Computed values

Compound  Case  Functional  Remark  Result
the reaction CCHCHCHCO* → CHCHCHC* + CO* on Rh(211)  -  harmonic transition-state theory on optB88-vdW//rev-vdW-DF2  the same calculation in rev-vdW-DF2 missed its lab check on barriers  decadic logarithm of the forward rate coefficient in s⁻¹ at 200 °C 6.2; decadic logarithm of the forward rate coefficient in s⁻¹ at 300 °C 7.6; decadic logarithm of the forward rate coefficient in s⁻¹ at 400 °C 8.5; log₁₀(k_−1/s⁻¹), reverse step, per site with θ = 1 for each reacting adsorbate, T = 300 °C 0.9
the reaction CH3CH2CH2C* → CH3CH2CHC* + H* on Si-terminated CoSi2(111)  -  harmonic transition-state theory on r²SCAN+rVV10//rev-vdW-DF2  the same calculation in rev-vdW-DF2 missed its lab check on barriers  decadic logarithm of the forward rate coefficient in s⁻¹ at 200 °C 5.8; decadic logarithm of the forward rate coefficient in s⁻¹ at 300 °C 7.1; decadic logarithm of the forward rate coefficient in s⁻¹ at 400 °C 8.0; log₁₀(k_−1/s⁻¹), reverse step, per site with θ = 1 for each reacting adsorbate, T = 300 °C 4.4
Ta(NH3)Cl4* → Ta(HCl)(NH2)Cl3* on the N-terminated ε-TaN(10-11) surface  -  harmonic transition-state theory on rev-vdW-DF2  this method missed its lab check on barriers; only an estimate, as no saddle converged; further bonds break past the saddle  decadic logarithm of the forward rate coefficient in s⁻¹ at 200 °C -4.1; decadic logarithm of the forward rate coefficient in s⁻¹ at 300 °C -0.9; decadic logarithm of the forward rate coefficient in s⁻¹ at 400 °C 1.4; base-10 logarithm of the reverse reaction rate constant in s⁻¹ at 300 °C 6.2
elementary step HCOOH* → HCO* + OH* on Mo(110) at an Br precoverage of 5.3 nm⁻²  1.12 nm² cell  harmonic transition-state theory on RPBE//rev-vdW-DF2  the layer rearranges into a higher form than its reference, and a lower one may exist; the reactant is unbound in this method, so this means little  decadic logarithm of the forward rate coefficient in s⁻¹ at 200 °C 10.4; decadic logarithm of the forward rate coefficient in s⁻¹ at 300 °C 10.9; decadic logarithm of the forward rate coefficient in s⁻¹ at 400 °C 11.2
the reaction cyclo[CH(SiH2)CHCHCHCH]* → (Cp)* + SiH2* on Si-terminated C49-TiSi2(021) (axes a < c < b)  -  harmonic transition-state theory on optB88-vdW//rev-vdW-DF2  the same calculation in rev-vdW-DF2 missed its lab check on barriers  decadic logarithm of the forward rate coefficient in s⁻¹ at 200 °C 8.3; decadic logarithm of the forward rate coefficient in s⁻¹ at 300 °C 9.5; decadic logarithm of the forward rate coefficient in s⁻¹ at 400 °C 10.4; log₁₀(k_−1/s⁻¹), reverse step, per site with θ = 1 for each reacting adsorbate, T = 300 °C 7.4
reaction Si(CH3)2(N(C(CH3)(NCH3))(CH3))* → Me-amd* + Si(CH3)2* on Ir(111)  Me-amd: N,N'-dimethylacetamidinate  harmonic transition-state theory on RPBE//rev-vdW-DF2  -  decadic logarithm of the forward rate coefficient in s⁻¹ at 200 °C 10.1; decadic logarithm of the forward rate coefficient in s⁻¹ at 300 °C 10.6; decadic logarithm of the forward rate coefficient in s⁻¹ at 400 °C 11.0; log₁₀(k_−1/s⁻¹), reverse step, per site with θ = 1 for each reacting adsorbate, T = 300 °C 1.9
dissociation of adsorbed H2O to adsorbed OH and H on Ru(10-15) with 1.8 preadsorbed acetylacetonate ligands per nm²  1.69 nm² cell, acac: acetylacetonate  harmonic transition-state theory on rev-vdW-DF2  this method missed its lab check on clean surfaces' barriers; the barrier may be far too high, as the path may not begin at the reactant's lowest pose  decadic logarithm of the forward rate coefficient in s⁻¹ at 200 °C 4.0; decadic logarithm of the forward rate coefficient in s⁻¹ at 300 °C 5.7; decadic logarithm of the forward rate coefficient in s⁻¹ at 400 °C 6.9; log₁₀(k_−1/s⁻¹), reverse step, per site with θ = 1 for each reacting adsorbate, T = 300 °C 0.2
Ti(NH2)F3* dissociation to Ti(NH2)F2* + F* on the TiN(100) surface exposing both N and Ti  -  harmonic transition-state theory on r²SCAN+rVV10//rev-vdW-DF2  the same calculation in rev-vdW-DF2 missed its lab check on barriers  decadic logarithm of the forward rate coefficient in s⁻¹ at 200 °C -8.3; decadic logarithm of the forward rate coefficient in s⁻¹ at 300 °C -4.5; decadic logarithm of the forward rate coefficient in s⁻¹ at 400 °C -1.8; log₁₀(k_−1/s⁻¹), reverse step, per site with θ = 1 for each reacting adsorbate, T = 300 °C 5.7
SiF3CH3* → SiF2CH3* + F* on the Si-terminated (10-11) surface of hexagonal MoSi2  -  harmonic transition-state theory on rev-vdW-DF2  this method missed its lab check on barriers  decadic logarithm of the forward rate coefficient in s⁻¹ at 200 °C -0.4; decadic logarithm of the forward rate coefficient in s⁻¹ at 300 °C 1.7; decadic logarithm of the forward rate coefficient in s⁻¹ at 400 °C 3.1; log₁₀(k_−1/s⁻¹), reverse step, per site with θ = 1 for each reacting adsorbate, T = 300 °C 2.8; reactive sticking coefficient at 300 °C (log10) -11.4
surface reaction TaCl2_ads + H_ads → TaCl_ads + HCl_ads on Si-terminated TaSi2(10-12)  -  harmonic transition-state theory on RPBE//rev-vdW-DF2  -  log10 of the forward reaction rate per site in s⁻¹ at unit coverages and 200 °C -0.3; log10 of the forward reaction rate per site in s⁻¹ at unit coverages and 300 °C 2.1; log10 of the forward reaction rate per site in s⁻¹ at unit coverages and 400 °C 3.9; log₁₀(k_−1/s⁻¹), reverse step, per site with θ = 1 for each reacting adsorbate, T = 300 °C 9.0
CO* dissociation to C* and O* on the Al/Sc termination of Al3Sc(111)  -  harmonic transition-state theory on rev-vdW-DF2  this method missed its lab check on barriers; no saddle, as the path falls straight to the products  decadic logarithm of the forward rate coefficient in s⁻¹ at 200 °C 7.1; decadic logarithm of the forward rate coefficient in s⁻¹ at 300 °C 7.8; decadic logarithm of the forward rate coefficient in s⁻¹ at 400 °C 8.4; reactive sticking coefficient at 300 °C (log10) 0.0
reaction W(N(CH3)2)2* + O* → W(CH3NCH2)(N(CH3)2)* + OH* on W(110)  -  harmonic transition-state theory on r²SCAN+rVV10//rev-vdW-DF2  the same calculation in rev-vdW-DF2 missed its lab check on barriers  log10 of the forward reaction rate per site in s⁻¹ at unit coverages and 200 °C -5.8; log10 of the forward reaction rate per site in s⁻¹ at unit coverages and 300 °C -2.6; log10 of the forward reaction rate per site in s⁻¹ at unit coverages and 400 °C -0.3; log₁₀(k_−1/s⁻¹), reverse step, per site with θ = 1 for each reacting adsorbate, T = 300 °C 1.4
the reaction CH3N* → CH2N* + H* on Al/Ni-terminated NiAl(110)  -  harmonic transition-state theory on r²SCAN+rVV10//rev-vdW-DF2  the same calculation in rev-vdW-DF2 missed its lab check on barriers  decadic logarithm of the forward rate coefficient in s⁻¹ at 200 °C 4.2; decadic logarithm of the forward rate coefficient in s⁻¹ at 300 °C 5.7; decadic logarithm of the forward rate coefficient in s⁻¹ at 400 °C 6.8; log₁₀(k_−1/s⁻¹), reverse step, per site with θ = 1 for each reacting adsorbate, T = 300 °C 7.0
the reaction CH3CH2CH* → CH3CH2C* + H* on Ru/Si-terminated CsCl-type RuSi(110)  -  harmonic transition-state theory on rev-vdW-DF2  this method missed its lab check on barriers  decadic logarithm of the forward rate coefficient in s⁻¹ at 200 °C 11.7; decadic logarithm of the forward rate coefficient in s⁻¹ at 300 °C 11.9; decadic logarithm of the forward rate coefficient in s⁻¹ at 400 °C 12.1; log₁₀(k_−1/s⁻¹), reverse step, per site with θ = 1 for each reacting adsorbate, T = 300 °C 9.7
elementary step SiClN(C(CH3)(NCH3))(CH3)* → SiN(C(CH3)(NCH3))(CH3)* + Cl* on NiSi(111) with mixed Ni/Si termination  -  harmonic transition-state theory on RPBE//rev-vdW-DF2  the surface itself rearranges  decadic logarithm of the forward rate coefficient in s⁻¹ at 200 °C 13.0; decadic logarithm of the forward rate coefficient in s⁻¹ at 300 °C 13.1; decadic logarithm of the forward rate coefficient in s⁻¹ at 400 °C 13.1; log₁₀(k_−1/s⁻¹), reverse step, per site with θ = 1 for each reacting adsorbate, T = 300 °C 0.6
CH3OH(ads) → CH3O(ads) + H(ads) on Ni-terminated δ-Ni2Si(100) (axes b < a < c)  -  harmonic transition-state theory on RPBE//rev-vdW-DF2  -  decadic logarithm of the forward rate coefficient in s⁻¹ at 200 °C 2.3; decadic logarithm of the forward rate coefficient in s⁻¹ at 300 °C 4.1; decadic logarithm of the forward rate coefficient in s⁻¹ at 400 °C 5.4; log₁₀(k_−1/s⁻¹), reverse step, per site with θ = 1 for each reacting adsorbate, T = 300 °C 2.9; reactive sticking coefficient at 300 °C (log10) -9.6
surface reaction Al(CH3)3(ads) + TaCl5(ads) → Al(CH3)3Cl(ads) + TaCl4(ads) on Al-terminated Al3Ta(110)  -  harmonic transition-state theory on r²SCAN+rVV10//rev-vdW-DF2  the same calculation in rev-vdW-DF2 missed its lab check on barriers; further bonds break past the saddle  log10 of the forward reaction rate per site in s⁻¹ at unit coverages and 200 °C 5.0; log10 of the forward reaction rate per site in s⁻¹ at unit coverages and 300 °C 6.1; log10 of the forward reaction rate per site in s⁻¹ at unit coverages and 400 °C 7.0
dissociation step *CCHCHCHCO → *CHCHCHC + *CO on the (111) facet of Ni  -  harmonic transition-state theory on r²SCAN+rVV10//rev-vdW-DF2  the same calculation in rev-vdW-DF2 missed its lab check on barriers  decadic logarithm of the forward rate coefficient in s⁻¹ at 200 °C 7.8; decadic logarithm of the forward rate coefficient in s⁻¹ at 300 °C 8.8; decadic logarithm of the forward rate coefficient in s⁻¹ at 400 °C 9.5; log₁₀(k_−1/s⁻¹), reverse step, per site with θ = 1 for each reacting adsorbate, T = 300 °C 2.6
C6* (chain) → CCCC* + C2* on Al/Co-terminated CoAl(110)  chain-C6: a chain of bare carbon atoms  harmonic transition-state theory on RPBE//rev-vdW-DF2  the barrier may be too low, as DFT didn't follow the whole path  decadic logarithm of the forward rate coefficient in s⁻¹ at 200 °C -6.0; decadic logarithm of the forward rate coefficient in s⁻¹ at 300 °C -3.0; decadic logarithm of the forward rate coefficient in s⁻¹ at 400 °C -0.9
the reaction TiI* → Ti* + I* on Si/Ti-terminated Ti5Si3(0001)  -  harmonic transition-state theory on RPBE//rev-vdW-DF2  its magnetic state may differ from rev-vdW-DF2's; the saddle has no imaginary mode on a rigid slab  decadic logarithm of the forward rate coefficient in s⁻¹ at 200 °C 10.5; decadic logarithm of the forward rate coefficient in s⁻¹ at 300 °C 10.8; decadic logarithm of the forward rate coefficient in s⁻¹ at 400 °C 11.0
cyclo[C(CHCH2)CCCHCH]* ⟶ cyclo[C(CHCH)CCCHCH]* + H* on NiSi2(111) with Si termination  -  harmonic transition-state theory on optB88-vdW//rev-vdW-DF2  the same calculation in rev-vdW-DF2 missed its lab check on barriers  decadic logarithm of the forward rate coefficient in s⁻¹ at 200 °C 2.4; decadic logarithm of the forward rate coefficient in s⁻¹ at 300 °C 4.4; decadic logarithm of the forward rate coefficient in s⁻¹ at 400 °C 5.8; log₁₀(k_−1/s⁻¹), reverse step, per site with θ = 1 for each reacting adsorbate, T = 300 °C 4.2